wurtzite AlN (P63mc), B on Al's site next to a vacancy of N, charge +2, Cs symmetry, atom: the defect's B, with 3 N as neighbours by DFT-r2SCAN -> highest local vibrational mode (LVM) frequency with only this atom allowed to move 816 cm⁻¹, single-atom vibrational frequency along the axis of intermediate stiffness with all other atoms frozen 809 cm⁻¹, Einstein-oscillator wavenumber ν̃_E for one atom vibrating along its axis of smallest force constant in an otherwise rigid lattice 660 cm⁻¹